GeF3 in R-3, #148 by r2SCAN => shear modulus 16.3 GPa, Young's modulus 38.7 GPa, Poisson ratio 0.19, density 3.96 g/cm³, hydrostatic bulk modulus 18.2 GPa, universal anisotropy index 6.9
CaMg6Al in Amm2, #38 by r2SCAN => width of hyperbolic range 0.00 eV, mean interband ε2 from 800 to 2500 nm 54
C4H4O2 in P-1, #2 by r²SCAN+rVV10 => shear modulus 5.6 GPa, Young's modulus 14.8 GPa, Poisson ratio 0.32, density 1.46 g/cm³, hydrostatic bulk modulus 11.8 GPa, universal anisotropy index 6.0
elpasolite Rb2NaGdF6 by r2SCAN => other spins edge below the valence band top 0.89 eV, other spins edge above the conduction band bottom 0.21 eV
CePrSbO2 in I4mm, #107 by r2SCAN => energy of formation -2.88 eV per atom
CsGaGeO4 in P6_3, #173 by r2SCAN => electron density of states mass 0.39 m_e, effective density of conduction states at 300 K 6.2e+18 per cm³, distance to the next conduction band 1.68 eV, hole mass 6.9 m_e, hole density of states mass 18 m_e, effective density of valence states at 300 K 2e+21 per cm³
Cs2CuICl6 in I4/mmm by r²SCAN+rVV10 => nearest neighbours (Cu–Cl) 2.21 Å, nearest neighbours (I–Cl) 2.52 Å, nearest neighbours (Cs–Cl) 3.81 Å
LaMg2GeSi in I4mm, #107 by r2SCAN => field gradient Vzz (La) 5.45 ×10²¹ V/m², field gradient's asymmetry (La) 0.00, quadrupole coupling size (La) 27.1 MHz, highest NQR line (La) 5.81 MHz, field gradient Vzz (Mg) -0.31 ×10²¹ V/m², field gradient's asymmetry (Mg) 0.88
AgZn2InS4 in I-42m, #121 by r2SCAN => bulk modulus 69 GPa
SrZn4 in I4/mmm, #139 by r2SCAN => colour CIELAB (L*) 87, colour CIELAB (a*) -3, colour CIELAB (b*) 0.00, colour CIELAB (C*) 3
TlNi2Se2 in I4/mmm, #139 by r2SCAN => mean interband ε2 from 800 to 2500 nm 17
PbN2I2 in C2/m, #12 by r²SCAN+rVV10 => electron mass (along b) 0.29 m_e, electron mass (along a) 0.30 m_e, electron mass (along c) 35 m_e
La3Pd3Al in Cmcm, #63 by r2SCAN => absorption of a small sphere in water (400 to 700 nm) 24 μm²/μm³, absorption of a small sphere in water (700 to 1350 nm) 4.6 μm²/μm³
Zn2Sc2O5 in R3m, #160 by r2SCAN => elastic constant (C11) 259 GPa, elastic constant (C12) 159 GPa, elastic constant (C13) 92.4 GPa, elastic constant (C33) 255 GPa, elastic constant (C44) 47.6 GPa, elastic constant (C14) -2.2 GPa
C18H8N4Se2Te2 in P-1, #2 by r²SCAN+rVV10 => bulk modulus 16 GPa
Rb2InP in Amm2, #38 by r²SCAN+rVV10 shifted to the HSE06 gap => refractive index at 589 nm (along a) 3.06, refractive index at 589 nm (along b) 2.21, refractive index at 589 nm (along c) 2.59